DFT results

a layer of atomic N on the Si-terminated tetragonal WSi2(112) surface, 9.7 N atoms/nm² by rev-vdW-DF2 (remark: this method missed its lab check on pure metals; the layer reconstructs the surface, and other reconstructions may be lower; metastable, as a structure with one of the layer's atoms under the surface lies lower) => mean E_ads per N from NH3(g) with release of 3/2 H2(g), negative for exothermic adsorption 0.03 eV
Zn-Hf co-doped wurtzite AlN with 8.33% Zn and 8.33% Hf on the cation sites, (0001) film at +1% biaxial strain, one quasi-random Al40Zn4Hf4N48 cell, lowest unconstrained path found for polarization reversal in 48 formula units by DFT (r2SCAN) (remark: not checked against measurements) => activation barrier for ferroelectric switching 75.2 meV per formula unit
gas-phase silylation reaction NbBr5 + SiH2Cl2 → Nb(SiHCl2)Br4 + HBr by ωB97X-D3(BJ) => entropy of activation at 298 K with respect to the free reactants (singlet channel, 1 bar standard state) -172.0 J/(mol K), ZPE correction to the singlet barrier height measured from the isolated reactants -5.1 kJ mol⁻¹
amorphous In-Ga-O with In:Ga = 3:1, H atom (of a hydroxyl; nearest O at 1.000 and 1.73 Å; its O has Ga at 2.05 Å (which has 5 O), In at 2.20 Å (6 O), In at 2.47 Å (5 O)) at interstitial H (charge +1; as a hydroxyl; nearest metals Ga at 2.4 Å, In at 2.6 Å, In at 2.7 Å, In at 2.9 Å and In at 3.1 Å) by HSE06 on r2SCAN geometries (remark: such values missed their lab check, which had only other elements; a learned potential made the glass) => nuclear quadrupole coupling constant C_Q of ²H 0.194 MHz, EFG tensor asymmetry 0.04
β-Ga2O3 in C2/m, Al on Ga's site next to Ca on Ga's site, charge 0, spin 1/2, on the Ga site with 6 O at a mean 2.00 Å and the Ga site with 6 O at a mean 2.00 Å, about C1 symmetry, nucleus: Al with 6 O at 1.88 to 1.96 Å, part of the defect, 1.96 Å from the atom with the most spin by r2SCAN on HSE06 geometries => e²qQ/h of ²⁷Al 2.48 MHz, atomic spin population (Voronoi partitioning) -0.007 electrons
AlN (aluminium nitride), Sr_Al, charge 0, spin 1/2, about Cs symmetry, nucleus: Sr with 5 N at 2.28 to 2.95 Å, part of the defect, 2.28 Å from the atom with the most spin by r2SCAN on HSE06 geometries (remark: the isotropic part lacks core polarization) => isotropic ⁸⁷Sr hyperfine coupling constant -0.07 MHz, axial part (A∥ − A_iso)/2 of the ⁸⁷Sr hyperfine interaction -15.8 MHz
a shorted capacitor of wurtzite Al0.67Sc0.33N (0001) between Pt(111) electrodes, 8 cation planes thick, ordered alloy with zigzag chains of the rarer cation, fcc Pt strained to fit the film, single domain, with 1/3 O added for each outermost cation at its top interface by r2SCAN+rVV10 (remark: not checked against measurements; an interface reacted) => Δ[(φ_n,top + φ_n,bottom)/2] between polarization states (up − down) -0.58 eV, energy asymmetry between the polar states, E(P_up) − E(P_down) -0.09 J/m2, first-order offset voltage applied to the top electrode to make P_up and P_down equally stable 0.04 V
amorphous In-Ga-O with In:Ga = 1:2, Ga atom (neighbours O at 1.83, 1.98, 2.10 and 2.21 Å; H at 1.56 Å; nearest metal Ga at 2.95 Å; 1.56 Å from the defect) at an O vacancy holding two H (charge 0; as two H on metals; the missing O was bonded to 3 Ga; nearest metals Ga at 1.9 Å, Ga at 2.3 Å, Ga at 2.4 Å, Ga at 2.9 Å and Ga at 3.0 Å) by HSE06 ΔSCF on r2SCAN geometries (remark: not checked against measurements; a learned potential made the glass) => Ga 2p XPS binding energy shift vs. the mean over Ga atoms in the defect-free film -0.22 eV
surface reaction Ni(CH3CH(CH2)NCHCHNCH(CH3)CH3)(ads) → Ni(ads) + CH3CH(CH2)NCHCHNCH(CH3)CH3(ads) on NiAl(100) (Al termination) by optB88-vdW//rev-vdW-DF2 (remark: the same calculation in rev-vdW-DF2 missed its lab check) => energy barrier for the surface reaction from the adsorbed initial state 1.01 eV
one Ga atom on free-standing single-layer 1T-PtSe2 with one Pt atom removed, where it lands from below by r2SCAN+rVV10 (remark: this method missed its lab check) => height above the mid-plane of the sheet -1.05 Å
solid In2(C10H22N2O2)(iPr)4 (C10H22N2O2 has SMILES CC(C)(C)N([O-])CCN([O-])C(C)(C)C), molecular crystal, space group P21/c, 4 formula units per primitive cell, hypothetical packing copied from the Ga analogue by rev-vdW-DF2 (remark: the real compound may be bridged, and far less volatile) => ρ_calc 1.471 g/cm3, lattice parameter (unique axis) 9.476 Å
fluorine-terminated silicon (100) in the 2×1 reconstruction (one F at each end of every dimer), one impact of a neutral 25 eV F atom, incident along the normal, on a line that passes 1.31 Å from Si 2.5 Å below the top and 0.63 Å from Si 3.9 Å below the top, slab at 0 K, at the moment of the greatest force on the projectile by DFT (r2SCAN) (remark: not checked against measurements; one trajectory, not a mean) => relative potential energy (reference: substrate at rest, projectile far from the surface) 11.68 eV
unmodified palladium (111), ordered monolayer of the thiol C8H18S (R-SH → RS* + ½ H2, R = octyl), 4.36 molecules per nm², 2 per cell by optB88-vdW on rev-vdW-DF2 geometries (remark: not checked against measurements; r2SCAN+rVV10's magnetism here may be an artefact) => average reaction energy per adsorbate (uncoated surface and gas as reference, negative = favourable) -2.36 eV
amorphous GeS2, reaction S-S + CH3OH → S-OCH3 + H-S of one molecule with one S-S bond, at one 2.06 Å bond picked for a low transition state, with the attacked S bonded to 1 S and 1 Ge, and the leaving S to 1 S and 1 Ge at an angle of 93° to the bond by r2SCAN on r2SCAN+rVV10 geometries (remark: not checked against measurements; a learned potential made the glass) => pre-reaction complex (PRC) formation energy from the free gas molecule and the empty glass host 0.14 eV
uncoated TiN(100) substrate, ordered monolayer of the sulfonic acid C4H10O3S (R-SO3H → RSO3* + ½ H2, R = butyl), 4.48 molecules per nm², 2 per cell by r2SCAN+rVV10 on rev-vdW-DF2 geometries (remark: this kind of calculation missed its lab check; such changes were mostly too negative) => ΔΦ 1.21 eV
reactant complex of the gas-phase abstraction Rh(cod)Cp + Br → Rh(cyclo[CH2CH2CHCHCH2CHCHCH])Cp + HBr, doublet; cod: 1,5-cyclooctadiene by PBE0-D3(BJ)//ωB97X-D3(BJ) (remark: not checked against measurements) => enthalpy relative to the separated reactants at 298 K -107.5 kJ mol⁻¹
GaN (gallium mononitride), In_Ga–V_Ga, charge 0, spin 3/2, about Cs symmetry, nucleus: Ga with 4 N at 1.93 to 1.94 Å, 3.91 Å from the atom with the most spin, mean of 2 alike by hybrid DFT (HSE06) => ⁶⁹Ga quadrupolar coupling constant C_Q 7.60 MHz, asymmetry parameter of the electric-field-gradient (EFG) tensor 0.49, atomic spin population (Voronoi partitioning) -0.001 electrons, PAW-sphere s spin population of the atom -0.005 electrons, p contribution to the site's PAW-sphere spin magnetisation -0.008 electrons, d-projected spin magnetization within the atom's PAW sphere 0.010 electrons
Mo(110) (clean), band of the bend of SiH bonded to three Mo (the higher in wavenumber of 2 such; one mode per cell) at the reacting site before the step Cl* + SiH3* → SiH3Cl (earlier: SiH3Cl dissociates at its bond to Cl), 1.1 nm² cell by rev-vdW-DF2 (remark: such values missed their lab check in r2SCAN+rVV10) => ν̃_harm 625 cm⁻¹
excess oxygen atom in a-Zr41Si11N48, in one cell, at the most stable site, with nearby atoms Zr 2.13, Zr 2.16, Zr 2.18, Zr 2.24 Å away, without zero-point energy by RPBE on rescaled r2SCAN geometries (remark: not checked against measurements; a most stable site has a host atom moved to another place, and a lower one may have been missed; a learned potential made the glass) => solution energy per atom at the energetically most favourable site, relative to spin-triplet O2(g) -4.10 eV
gaseous Pd(OH)(dmap), name: (1-dimethylamino-2-propoxo)(hydroxo)palladium by r2SCAN-D4//ωB97X-D3(BJ) => singlet-to-triplet electronic energy change 0.24 eV
amorphous In-Ga-Zn oxide (In:Ga:Zn = 2:1:3), Zn atom (bonded to 3 O; 3.95 Å from the defect) at an O vacancy with one H 2.2 Å away (charge -1; as H on metal; the missing O was bonded to 1 Ga and 2 Zn; the metals nearest to the vacant site are In at 1.6 Å, In at 1.8 Å, Ga at 2.5 Å, Zn at 2.6 Å and Zn at 3.2 Å) by DFT (r2SCAN) (remark: such values missed their lab check; a learned potential made the glass; the structure isn't a minimum in HSE06; metals trap two of the electrons, and in HSE06 such forms are almost never as stable as charge +1; includes a lasting rearrangement of the glass) => ⁶⁷Zn quadrupole coupling C_Q (eQV_zz/h) 50.6 MHz, EFG tensor asymmetry 0.09
α-cristobalite SiO2(101) slab bearing 4.9 single silanols (≡Si-OH) per square nanometer of surface, band of the Hf-O stretch of OH bonded to Hf (mixed with the motion of the slab's own bonds; the higher in wavenumber of 2 such; one mode per cell) at the reacting site after the step Hf-O-H* + SiH(NMe2)3 → Hf-O-SiH(NMe2)2* + HNMe2 (earlier: HfCl4 binds at O-H and loses Cl as HCl, then H2O replaces the grafted group's Cl with OH, releasing HCl (three times)), 1.6 nm² cell by r2SCAN+rVV10 (remark: such values missed their lab check in r2SCAN+rVV10; the product may have lower forms; less sure, as it couples to atoms that were held) => ν̃_harm 673 cm⁻¹, harmonic wavenumber after deuteration (H → D) 652 cm⁻¹
wurtzite GaN:Ca (18.8% of cation sites) with compensating N vacancies (6.25% of N sites), stress-free, one quasi-random Ga39Ca9N45 cell by DFT (r2SCAN) (remark: not checked against measurements) => κ_⊥ (static, perpendicular to c, fixed strain) 11.25, low-frequency dielectric constant for E ∥ c, clamped cell 12.41
hydrogen-covered silicon (001)-2×1 surface with its in-plane lattice parameter changed by +1.5%, neutral Te atom on Si's site, 2.44 nm² cell by RPBE//r2SCAN+rVV10 (remark: r2SCAN+rVV10 missed its lab check) => surface-layer segregation energy, referenced to the ninth layer, negative if favourable -0.79 eV, layer-9-to-layer-2 segregation energy, negative values favour segregation -0.46 eV, segregation energy from the ninth to the third atomic layer (between the dimer rows), negative if favourable -0.15 eV, E_seg(9→4), inter-row site, negative = favourable -0.13 eV, segregation energy from the ninth to the fourth atomic layer (under a dimer row), negative if favourable 0.27 eV, energy of the atom in the sixth layer relative to the ninth layer 0.00 eV